Computed values

compound; symmetry; case; theory; remark; defect formation enthalpy ΔH_f [eV]
Sc5TiRu6; Cmmm; V(Ru)⁰ (next to 6 Ru, 6 Sc and 2 Ti), supercell size: 36 atoms, reference: pure elements; GGA-PBEsol; -; 1.47
Ag2PbSnCl6; R3; V(Ag)⁰ (site 1 of 2), supercell size: 30 atoms, reference: pure elements; DFT-LDA; doubtful: it includes the strain energy of another functional's geometry; 0.77